Calculated properties

| Crystal | Space group | System | Functional | Remark | Result |
|---|---|---|---|---|---|
| P3̅m1 HfS2 with V at 3.1×10²⁰ cm⁻³ on 2.08% of Hf sites | - | bulk layered crystal, periodic array of neutral dopants, at the undoped r2SCAN+rVV10 lattice, no spin-orbit coupling | LAK on r²SCAN+rVV10 geometries | not checked against measurements | impurity scattering potential for electrons (rms matrix element times cell volume) at q = 1.00 Å⁻¹ and 0.00 eV from the conduction band edge 26 eV Å³ |
| the reaction CH3NH* → CH2NH* + H* on Al-terminated D023-ZrAl3(110) | - | - | harmonic transition-state theory on RPBE//rev-vdW-DF2 | - | log10 of the forward rate constant in s⁻¹ at 200 °C -9.9; log10 of the forward rate constant in s⁻¹ at 300 °C -6.0; log10 of the forward rate constant in s⁻¹ at 400 °C -3.2; log10 of the reverse rate constant in s⁻¹ at 300 °C, per site at unit coverages 3.2 |
| amorphous In-Ga oxide (In:Ga = 2:1) | - | O atom (bonded to 3 In and 1 Ga; 3.38 Å from the defect) at an O vacancy (charge +2; the missing O was bonded to 4 In; nearest metals In at 2.1 Å, In at 2.2 Å, In at 2.4 Å, In at 2.7 Å and In at 3.2 Å) | HSE06 on r²SCAN geometries | such values missed their lab check; a learned potential made the glass | C_Q(¹⁷O) -1.69 MHz |
| W2N | I4_1/amd | self-supporting film (orientation (101), thickness 0.75 nm), 12 atomic layers, both faces W-terminated and cut 0.94 Å above the next N/W layer, 300 K, current along [010] | RPBE on rescaled r²SCAN geometries | not checked against measurements; functionals differ widely on its moments | ballistic Landauer conductance per unit width at μ − EF = -0.2 eV 4.78 G₀/nm; ballistic Landauer conductance per unit width at μ − EF = -0.1 eV 5.06 G₀/nm; ballistic Landauer conductance per unit width at μ − EF = +0.1 eV 5.48 G₀/nm; ballistic Landauer conductance per unit width at μ − EF = +0.2 eV 3.98 G₀/nm |
| zinc blende Al0.67Sc0.33N with C on 2.08% of the anion sites and O on 2.08% of the anion sites | - | stress-free, one quasi-random Al32Sc16CN46O cell | r²SCAN+rVV10 | - | average effective coordination number of Al 4.0; mean Al bond length 1.912 angstrom; average effective coordination number of Sc 4.0; mean Sc bond length 2.073 angstrom; average effective coordination number of N 3.8; mean N bond length 1.950 angstrom |
| Br-terminated Ge(100)-(2×1), one Br per dimer atom | - | etch step (*Ge)2(*GeBr)GeBr + F(g) → (*Ge)2GeBrF + *GeBr• (F• breaking the Ge-Ge dimer bond), 1.28 nm² cell | r²SCAN+rVV10 | this method missed its lab check on barriers; a barrierless path may exist; any barrier to the etchant's arrival is left out; its electronic state is in doubt; semilocal DFT tends to lower or remove radicals' barriers; the saddle covers only a later part of the step | ETS − EIS 0.22 eV; TS energy relative to separated reactants -2.67 eV |
| TS of the protolysis IrCl3(g) + (CH3)3CNH2(g) → Ir((CH3)3CNH)Cl2(g) + HCl(g) | - | triplet path | ωB97X-D3(BJ) | - | imaginary-mode wavenumber (magnitude) 412 cm⁻¹; total Hirshfeld charge of the reactant 1 fragment -0.13 e; spin density summed over the first reactant's atoms 1.72 |
| H2(ad) → 2 H(ad) on the hfac-precovered Rh(211) surface, 2.2 hfac per nm² | - | 1.78 nm² cell, hfac: hexafluoroacetylacetonate | harmonic transition-state theory on rev-vdW-DF2 | this method missed its lab check on clean surfaces' barriers; the search may have missed a lower arrangement of the layer; any barrier to entering the layer is left out | decadic logarithm of the reactive sticking coefficient at 300 °C in the absence of blocking by the layer 0.0 |
| CoSi | P213 | free-standing 0.76 nm thick (111) film, 12 atomic layers, unlike faces with the top one Co-terminated and cut 0.71 Å above the next Si layer, with 3 H atoms/nm² adsorbed in an ordered layer on the top face | PBEsol on rescaled r²SCAN geometries | functionals differ widely on its moments | highest atom-resolved magnetic moment 0.20 Bohr magnetons; minimum local magnetic moment (negative if antiparallel to the largest) -0.04 Bohr magnetons; Σμ_i over all atoms in the 25-atom cell 0.55 Bohr magnetons |
| interstitial H near the interfaces of the ZrO2/SiO2 stack on Si(001) | - | 0.7 Å into the amorphous SiO2 from interface 1, the upper (001) face of Si against SiO2, bonded to 2 Si at charge +1, bonded to 1 Zr at charge -1 | HSE06 | one site in one model; its rebonding leaves an atom further out short of a bond; this method missed its lab check | isotropic hyperfine coupling constant A_iso of the 29Si nucleus with the most spin density, charge state 0 -309.6 MHz |
| Ga_Si point defect close to the interface of amorphous SiO2 on amorphous InGaZnO4 | - | 5.7 Å into the amorphous SiO2 from interface 2, at a site bonded to 4 O | HSE06 | one site in one model; a metastable level; involves a charge at which the stack's own anions bond to each other; this method missed its lab check | +1/0 trap level above the valence band edge of amorphous InGaZnO4 1.46 eV; E_CBM(a-InGaZnO4) − ε(+1/0) 1.16 eV; +1/0 trap level above the valence band edge of amorphous SiO2 2.24 eV; E_CBM(a-SiO2) − ε(+1/0) 5.23 eV |
| amorphous In-Ga-Zn oxide (In:Ga:Zn = 10:1:1) | - | In atom (bonded to 5 O at 2.08 to 2.20 Å), defect-free, quenched sample 5 | r²SCAN with semicore states | such values missed their lab check, which had only other elements; a learned potential made the glass | QCC C_Q for In-115 286 MHz |
| Al6Re | Cmcm | C-vacancy pair (C_i–V_Re) | r²SCAN | not checked against measurements; a host atom left its site as it relaxed; may depend on the cell's size | defect formation energy relative to the lowest-energy C site at the Al-rich limit where a native defect becomes spontaneous 0.00 eV; defect formation energy relative to the lowest-energy C site at the Re-rich limit where a native defect becomes spontaneous 1.72 eV; defect formation energy relative to the lowest-energy C site, with chemical potentials halfway between their extremes 0.38 eV |
| AlH3(N(CH3)3) on the Al/Ru termination of RuAl(110) | - | - | detailed balance with unit sticking on r²SCAN+rVV10//rev-vdW-DF2 | the same calculation in rev-vdW-DF2 missed its lab check on binding energies; the slab's lower magnetic state isn't used | log₁₀ of the desorption rate coefficient in s⁻¹ at 200 °C -26.4; log₁₀ of the desorption rate coefficient in s⁻¹ at 300 °C -18.8; log₁₀ of the desorption rate coefficient in s⁻¹ at 400 °C -13.6 |
| oxidation of the Ge–Ge bond in the Ge model cluster GeH2(GeH3)-GeH3 by aqueous HOCl | - | 3 further explicit waters, etchant at 1 mol/L, one-step oxidation | ωB97M-V/SMD//B3LYP-D4 | this method missed its lab check; B3LYP-D4 and ωB97M-V disagree, so the saddle may be misplaced; only the oxidant's O transfer was searched, and its Cl transfer may be much faster; ωB97M-V's barriers for Ge and SiGe are far above those from measured etch rates | continuum solvation contribution to the Gibbs energy of activation at 25 °C -25.3 kJ mol⁻¹; zero-point vibrational energy (ZPVE) contribution to the Gibbs energy of activation at 25 °C -1.2 kJ mol⁻¹; thermal enthalpy component of the free energy barrier at 25 °C 5.9 kJ mol⁻¹; entropic contribution (−TΔS‡) to the Gibbs free energy of activation at 25 °C 39.9 kJ mol⁻¹ |
| amorphous mixed oxide of indium, gallium and zinc in the atomic proportions 3:1:1 | - | Zn atom (bonded to 4 O; 2.66 Å from the defect) at an O vacancy (charge +2; the missing O was bonded to 3 In and 1 Zn; nearest metals In at 2.5 Å, In at 2.6 Å, Zn at 2.7 Å, In at 2.9 Å and In at 3.4 Å) | HSE06 on r²SCAN geometries | such values missed their lab check; a learned potential made the glass | QCC C_Q for Zn-67 -41.1 MHz |
| ZnInGaO4 | R3m | Sb on Zn's site, ordered model, charge +2, 1 unpaired electron, no free-carrier scattering, 1e20 defects/cm³, averaged over directions | r²SCAN + T-matrix and Boltzmann transport | this method missed its lab check on dopants that give free carriers; leaves out scattering by the defect's spin or reorientation; the real, disordered material conducts heat much less well | lattice thermal conductivity at 300 K with defect scattering from the mass difference only 21.4 W m⁻¹ K⁻¹ |
| bixbyite Y2O3 | - | interstitial W (W_i) diffusion, path: the lowest for long-range travel, charge +2 | HSE06 | the supercell may bias an open shell's anisotropy; not checked against measurements | rate of change of the diffusion barrier with equibiaxial tensile strain in the (001) plane, lowest value over orientations -143 meV/%; strain derivative of the migration barrier for biaxial strain in the (001) plane (tensile positive), maximum over orientations 31 meV/%; lower limit over orientations of the slope of hopping barrier versus tensile strain, uniaxial loading along [110] -126 meV/%; max. dE_m/dε over orientations (uniaxial stress ∥ [110], tensile ε > 0) 92 meV/% |
| protonolysis reaction IrF6(g) + H2O2(g) → Ir(OOH)F5(g) + HF(g) | - | - | transition-state theory with Eckart tunneling on PW6B95-D3(BJ)//ωB97X-D3(BJ) | the same calculation in ωB97M-V missed its lab check on rates; needs a change of spin, so may be far slower; overstated, as the saddle lies below the reactants; strong spin-orbit coupling is left out | log10 of the high-pressure-limit rate constant (cm³ molecule⁻¹ s⁻¹) at 100 °C on the quartet surface -13.3; log10 of the high-pressure-limit rate constant (cm³ molecule⁻¹ s⁻¹) at 200 °C on the quartet surface -13.0; log10 of the high-pressure-limit rate constant (cm³ molecule⁻¹ s⁻¹) at 300 °C on the quartet surface -12.8; log10 of the high-pressure-limit rate constant (cm³ molecule⁻¹ s⁻¹) at 400 °C on the quartet surface -12.7 |
| amorphous mixed oxide of indium, gallium and zinc in the atomic proportions 1:3:6 | - | O atom (bonded to 1 Ga and 3 Zn; 3.01 Å from the defect) at an O vacancy holding one H (charge +1; as H on metal; the missing O was bonded to 4 Zn; nearest metals Zn at 1.8 Å, Zn at 2.1 Å, Zn at 2.7 Å, Zn at 2.8 Å and Ga at 3.5 Å) | HSE06 on r²SCAN geometries | such values missed their lab check; a learned potential made the glass | C_Q(¹⁷O) 4.22 MHz |
| Si | - | Ga-Ni pair (Ga_Si–Ni_i), in its lowest form at each charge | HSE06 | - | defect level E(0/-1) − Ev, hydrostatic strain with ΔV/V₀ = -1.5% 0.630 eV; defect level E(0/-1) − Ev, hydrostatic strain with ΔV/V₀ = +1.5% 0.695 eV; (0/-1) transition level above the valence band maximum under -2% biaxial (001) in-plane strain, for the lowest-energy orientation 0.560 eV; (0/-1) transition level above the valence band maximum under +2% biaxial (001) in-plane strain, for the lowest-energy orientation 0.568 eV; (0/-1) charge transition level above the VBM at -1% strain under uniaxial stress along [110], most favorable defect orientation 0.610 eV; (0/-1) charge transition level above the VBM at +1% strain under uniaxial stress along [110], most favorable defect orientation 0.647 eV |
| bare monoclinic ZrO2(-111) | - | F atom (bonded to 3 Zr of the surface) of reacted CF2 (split into CF (on O and Zr) and F (on Zr)), coverage 0.75 per nm² | r²SCAN+rVV10 | other products may be lower | distance from F to the nearest surface Zr atom 2.07 angstrom; max. F-Zr bond length (adsorbate-substrate) 2.72 angstrom; vertical distance above the highest heavy atom of the adsorbate-free surface 0.2 angstrom |
| bare tetragonal SrTiO3(001), SrO-ended | - | ordered monolayer of the sulfonic acid C8H18O3S (R-SO3H → RSO3* + H*, R = octyl, H* on a surface anion), 3.3 molecules per nm², 1 per cell | rev-vdW-DF2 | not checked against measurements | grafting energy per molecule from the vapour onto the ungrafted surface (favourable when negative) -3.37 eV; grafting energy per unit area from the vapour onto the ungrafted surface (negative = favourable) -11.1 eV/nm² |
| hydroxylated m-HfO2(001) slab carrying 7.6 bridging OH groups per square nanometre | - | reaction O-H* + O-Sn(NMe2)3* → (O)2Sn(NMe2)2* + HNMe2 (later ligand exchange; following O-H* + Sn(NMe2)4 → O-Sn(NMe2)3* + HNMe2; the grafted Sn is bonded to two O and one OH of the surface), 1.06 nm² cell | HSE06-D3(BJ)//r²SCAN+rVV10 | not checked against measurements | E(separated products) − E(initial state) 0.41 eV; reaction energy with the products still adsorbed -0.71 eV; volatile by-product desorption energy 1.12 eV |